When Ba$_2$Sr$_4$N$_3$H$_3$ (space group C2/m, No. 12) is calculated with r²SCAN+rVV10, the average volume per atom is 20.3 A^3/atom. When Ni$_3$Ag$_2$Al (space group C2/m, No. 12) is calculated with PET-OMat-S (machine-learned potential) (remark: doubtful; without LO-TO splitting), the highest-frequency Γ mode without LO–TO splitting is 265 1/cm. When In$_2$CoSn (space group P6$_3$/mmc, No. 194) is calculated with SevenNet-l3i5 (machine-learned potential), the C11 is 73.61 GPa, the C12 is 126.7 GPa, the C13 is 72.24 GPa, the C33 is 92.23 GPa and the C44 is 5.71 GPa. We ran hybrid DFT (HSE06) on Ba$_3$Sr$_3$Ir$_3$Al$_2$Ga (space group Cm, No. 8) (+1.6% uniaxial strain along [010], other dimensions held) and found that its theoretical electronic band gap is 0.00 eV.